DFT results

| Compound | Space group | Case | Method | Remark | Result |
|---|---|---|---|---|---|
| Pt2Al3 | P-3m1 | freestanding nanowire (growth direction [10-10], diameter 0.75 nm), 20-atom Al12Pt8 repeat unit, axial transport at 300 K | DFT (r2SCAN) | not checked against measurements; partly reconstructed from the ideal cut; a lower structure may have been missed; gapped, so only thermal carriers conduct and the value is very unsure | ballistic conductance 0.255 G₀; ballistic conductance per cross-sectional area 0.0453 ×10¹⁵ S/m²; ratio to the bulk's ballistic conductance per area 0.0939; ratio to the bulk's conductivity (at the same constant relaxation time) 0.0156 |
| TiAl | P4/mmm | freestanding nanowire (growth direction [110], diameter 1.71 nm), 4-atom-cell indexing, 40-atom period of composition Al20Ti20, T = 300 K, transport along the wire axis | RPBE on rescaled r2SCAN geometries | not checked against measurements | ballistic conductance (Fermi level shifted by -0.2 eV) 14.8 G₀; ballistic conductance (Fermi level shifted by -0.1 eV) 15.0 G₀; ballistic conductance (Fermi level shifted by +0.1 eV) 15.1 G₀; ballistic conductance (Fermi level shifted by +0.2 eV) 14.3 G₀ |